DFT results

Compound, System, Theory, Remark, Result
otherwise hydrogen-terminated Si(110) surface, "band of the Si-H stretch of SiH bonded to three Si (2 modes per cell) at the reacting site after the step Cl* + H* → HCl(g) (at two bonded surface atoms (Si-Cl and Si-H)), in-plane cell area of 1.3 nm²", GGA-PBEsol, "not checked against measurements; the product may have lower forms; rough, from few k-points", "infrared intensity per cell, sum of the two in-plane polarizations 160 km/mol"
"hydroxylated α-cristobalite SiO2(101) (single silanols, 4.9 OH/nm²)", "band of the twist of CH2 bonded to C and Si (mixed with the rock of CH3 bonded to C; the lower in wavenumber of 2 such; one mode per cell) at the reacting site after the step O-H* + Si(nPr)(OMe)3 → O-Si(nPr)(OMe)2* + MeOH, in-plane cell area of 1.6 nm²", GGA-PBEsol, not checked against measurements; the product may have lower forms, IR intensity per cell with the field normal to the surface 1.5 km/mol
(0001) surface of β-Si3N4 bearing 6.0 NH2 and 6.0 NH per square nanometer, "band of the symmetric N-H stretch of hydrogen-bonded NH2 bonded to Si (one mode per cell) at the reacting site before the step N-MoF5* + NH3 → N-MoF4(NH2)* + HF (earlier: MoF6 binds at N-H and loses F as HF; one surface proton had also moved), in-plane cell area of 1.5 nm²", GGA-PBEsol, not checked against measurements, IR intensity per cell with the field normal to the surface 0.3 km/mol